At the r2SCAN level, Ti3Nb2Mn5 (Amm2) shows an atomic volume of 15.0 Å^3/atom.

At the r2SCAN+rVV10 level, the nickel iridium sulfide Ni₂Ir₂S₅ (P2/c) shows an atomic volume of 14.8 Å^3/atom.

According to r2SCAN, the Y-Cu-Bi compound Y₂Cu₅Bi (P4/mmm) has an atomic volume of 17.6 Å^3/atom.

According to r2SCAN, the beryllium aluminum oxide Be₂Al₂O₅ (C2/c) has an atomic volume of 8.0 Å^3/atom.

At the r2SCAN+rVV10 level, In₂TeSe₅ (P-1) shows an atomic volume of 28.6 Å^3/atom.

At the r2SCAN level, the gadolinium indium oxide GdIn₃O₆ (Pca2₁) shows an atomic volume of 13.1 Å^3/atom.

According to r2SCAN, the strontium carbide Sr₆C (C2/m) has an atomic volume of 46.6 Å^3/atom.

According to r2SCAN+rVV10, the palladium tin ruthenium telluride Pd₂SnRuTe₆ (P2₁/c) (no spin) has an atomic volume of 24.1 Å^3/atom.